Computed values

hexagonal BaZnSi (P63/mmc, #194), (0001) face by DFT-PBE → surface energy 0.7 J/m2
tetragonal TiV2C (P4/nmm, #129), (110) face by r²SCAN+rVV10 → surface energy 2.6 J/m2
rhombohedral LiLa2VO6 (R-3, #148), (11-20) face by DFT (r2SCAN) → surface energy 0.8 J/m2
hexagonal RbAc2Ag5Sn (P-6m2, #187), (0001) face by DFT (r2SCAN) → surface energy 0.3 J/m2
cubic Ca6Sn2ON (Fm-3m, #225), (110) face by DFT (r2SCAN) → surface energy 1.1 J/m2
cubic K3Ir4Sn4 (I-43m, #217), (310) face by r²SCAN+rVV10 → surface energy 1.1 J/m2
PtNbS2 (P-6m2), (10-11) surface by DFT-PBE → surface energy 1.0 J/m2
hexagonal LaTa3B2 (P6/mmm, #191), (20-21) face by r²SCAN+rVV10 → surface energy 2.4 J/m2
tetragonal ThRu2Si2 (I4/mmm, #139), (103) face by r²SCAN+rVV10 → surface energy 2.1 J/m2
tetragonal LaRuSi3 (I4mm, #107), (110) face by DFT (r2SCAN) → surface energy 1.4 J/m2
tetragonal Yb2Pd2Cd (P4/mbm, #127), (110) face by r²SCAN+rVV10 → surface energy 1.4 J/m2
Pd6P (I4/mmm), (112) surface by DFT (r2SCAN) → surface energy 1.5 J/m2
V6C2N (P-31m), (11-22) surface by DFT (r2SCAN) → surface energy 3.1 J/m2
hexagonal AlB2N3 (P-62m, #189), (0001) face by r²SCAN+D4 → surface energy 0.1 J/m2
orthorhombic Rb3Au7 (Cmmm, #65), (010) face by DFT-PBE → surface energy 0.4 J/m2
HfZr2 (P-6m2), (0001) surface by DFT (r2SCAN) → surface energy 2.0 J/m2
hexagonal Nb3Os2CuSn3 (P-62m, #189), (11-21) face by DFT (r2SCAN) → surface energy 1.1 J/m2
HfOs (Pm-3m), (211) surface by DFT-PBE → surface energy 2.8 J/m2
rhombohedral TlCd2Cl7 (R-3m, #166), (10-11) face by r²SCAN+rVV10 (remark: perhaps lowered by a distortion) → surface energy 0.2 J/m2
hexagonal Ba3YTe2Se3 (P63/mcm, #193), (21-30) face by r²SCAN+rVV10 → surface energy 0.6 J/m2
ZrGa3 (I4/mmm), (101) surface, another cut by DFT (r2SCAN) → surface energy 1.4 J/m2
tetragonal YCo2B2 (I4/mmm, #139), (001) face, alternate slab termination, spin-restricted by r²SCAN+rVV10 → surface energy 2.4 J/m2
cubic Pa3Sb4 (I-43d, #220), (110) face by DFT-PBE → surface energy 1.1 J/m2
tetragonal WOSe2 (P4/nbm, #125), (001) face by r²SCAN+rVV10 → surface energy 0.0 J/m2